Calculated properties

Calculations on Ga2RuSc3 (#123) with r²SCAN yield an average Bader volume per Sc atom of 11.3 Å^3, an average Bader volume per Ru atom of 24.4 Å^3 and an average Bader volume per Ga atom of 24.4 Å^3.
Calculations on Al2Zr5Te2 (#64) with r²SCAN yield a bare plasma frequency ω_pl of 1.69 eV, a square root of the mean-square Fermi velocity of 2.41 ×10⁵ m/s, a resistivity–mean free path product (ρλ) of 45.7 ×10⁻¹⁶ Ω m², a min. plasma freq. of 1.47 eV, a maximum plasma frequency of 1.99 eV and a figure of merit ρλ along the optimal transport axis of 33.8 ×10⁻¹⁶ Ω m².
Calculations on CuMoSbO6 (P42nm) with r²SCAN+U yield an electric field gradient V_zz at Cu of 20.8 ×10²¹ V/m², an asymmetry parameter of the electric field gradient at Cu of 0.17, a Cu NQCC (absolute value) of 111 MHz, a highest-frequency Cu NQR line of 55.7 MHz, an electric field gradient V_zz at Mo of -5.35 ×10²¹ V/m² and an asymmetry parameter of the electric field gradient at Mo of 0.18.
Calculations on GaPd6Mg12 (#148) with r²SCAN yield a Ga NQCC (absolute value) of 1.36 MHz and a highest-frequency Ga NQR line of 0.680 MHz.
With r²SCAN, we obtain for AuAgSr4N2 (#38) a real part of the dielectric function at 633 nm of 2.3 and an imaginary part of the dielectric function at 633 nm of 15.
Calculations on BaPt2SnSb (P21/m) with r²SCAN yield a lightness in the CIE L*a*b* color space of 77, a CIELAB a* of 2, a CIE 1976 b* coordinate of 19 and a C* value in CIELAB color space of 19.
With r²SCAN+U shifted to the HSE06 gap, we obtain for V3Fe2O8 (#36) a calculated offset of the absorption onset above the band gap of 0.00 eV, an optical absorption edge at 10 μm⁻¹ (direct transitions only) of 1.79 eV, an α_dir(589 nm) of 12 per μm and a theoretical maximum power conversion efficiency of a 0.5 μm thick solar cell from direct absorption of 28.5 %.
With r²SCAN, we obtain for FeMn3V4 (#47) an enthalpy of formation of -0.19 eV atom⁻¹.